formula & space group & case & method & remark & result \\
\hline
OH/H-terminated Si(100)-(2×1) (one of each per dimer, all OH on the same side of the dimer row) & - & band of the bend of OH bonded to Si (mixed with the motion of the slab's own bonds; 2 modes per cell) at the reacting site before the step O-H* + Hf(NEtMe)4 → O-Hf(NEtMe)3* + HNEtMe, 1.2 nm² cell & GGA-PBEsol & - & intensity-weighted mean harmonic frequency 882 cm⁻¹ \\
amorphous Si3N4 with 4.3 NH2 and 4.3 NH per nm² & - & band of the bend of NH bonded to two Si (the 2nd highest in wavenumber of 3 such; 3 modes per cell), 1.2 nm² cell & rev-vdW-DF2 & such values missed their lab check in r2SCAN+rVV10; one small patch, and a learned potential made the glass & intensity-weighted mean harmonic frequency 1078 cm⁻¹ \\
low quartz (silicon(IV) oxide) & - & C–H complex (C(Si)–Hᵢ), charge +1, C1 symmetry, local vibrational mode: the 3rd highest of 6 & HSE06 at r2SCAN's lattice & its lab check passed, but had no case like this & wave number within the harmonic approximation 1548 cm⁻¹ \\
monoclinic indium gallium zinc oxide & P2/m & Al–H complex (Al(Ga)–Hᵢ), Ga and Zn ordered in rows, charge +1, C1 but nearly Cs symmetry, local vibrational mode: the 3rd highest of 4 & HSE06 at r2SCAN's lattice & its lab check passed, but had no case like this; may lie within the host's longitudinal optical band & wave number within the harmonic approximation 733 cm⁻¹ \\
hydroxylated bixbyite In2O3(111), with 3.4 bridging OH per nm² & - & band of the bend of OH bonded to three In (the lower in wavenumber of 2 such; 3 modes per cell) at the reacting site before the step O-H* + HfCl4 → O-HfCl3* + HCl, 1.8 nm² cell & GGA-PBEsol & such values missed their lab check in r2SCAN+rVV10 & intensity-weighted mean harmonic frequency 563 cm⁻¹ \\
4H-carborundum & - & P–C complex (P(Si)–Cᵢ), 4H polytype, charge +1, Cs symmetry, local vibrational mode: the highest of 4, mainly a stretch of C-C & PBEsol at r2SCAN's lattice & the ground state's spin is unsure & wave number within the harmonic approximation 1472 cm⁻¹ \\
β-gallium sesquioxide & C2/m & substitutional N on the O site (NO), charge +2, at a 3-fold site of O, C1 symmetry, local vibrational mode: the only one, mainly a stretch of O-N & RPBE at r2SCAN's lattice & its lab check passed, but had no case like this & wave number within the harmonic approximation 1061 cm⁻¹ \\
wurtzite gallium mononitride & P6₃mc & F–F complex (FN–FN), charge +2, C1 symmetry, local vibrational mode: the highest of 2, in a phonon gap & HSE06 at r2SCAN's lattice & its lab check passed, but had no case like this & wave number within the harmonic approximation 372 cm⁻¹ \\
H/Ge(100)-(2×1) at 1 ML coverage (one H on each dimerized Ge) & - & band of the Ge-H stretch of GeH bonded to three Ge (2 modes per cell) at the reacting site before the step Ge-H* + HfCl4 → Ge-HfCl3* + HCl, 1.3 nm² cell & r2SCAN+rVV10 & - & intensity-weighted mean harmonic frequency 2056 cm⁻¹; fundamental frequency in the Morse oscillator model 1974 cm⁻¹; harmonic frequency of the deuterated isotopologue (D replacing H) 1464 cm⁻¹ \\
clean AlAs(110) & - & band of the bend of AsH bonded to Al and C (mixed with the skeletal bend at C bonded to As and three C; the lower in wavenumber of 2 such; one mode per cell) at the reacting site after the step AsH2C(CH3)3(g) → AsHC(CH3)3* + H* (at two bonded surface atoms (bare Al and bare As)), 1.4 nm² cell & GGA-PBEsol & the product may have lower forms & wave number (harmonic) 487 cm⁻¹ \\
monoclinic HfO2 & P21/c & interstitial N, charge +1, C1 symmetry, local vibrational mode: the only one & RPBE at r2SCAN's lattice & its lab check passed, but had no case like this & wave number within the harmonic approximation 840 cm⁻¹ \\
HfZrO4 & Pc & N on O's site next to W on Hf's site, polar orthorhombic phase, Hf and Zr in alternate (001) planes, charge +1, at a 3-fold site of O, C1 symmetry, local vibrational mode: the only one, mainly a stretch of W-N & HSE06 at r2SCAN's lattice & its lab check passed, but had no case like this & wave number within the harmonic approximation 1021 cm⁻¹ \\